diamond cubic Si, F_i-Pt_Si pair, charge 0, spin 1/2, about Cs symmetry, nucleus: Si with 4 Si at 2.36 Å, 5.93 Å from the atom with the most spin, mean of 2 alike by r2SCAN on HSE06 geometries (remark: sensitive to the k-mesh) -> atomic spin population (Voronoi partitioning) 0.035 electrons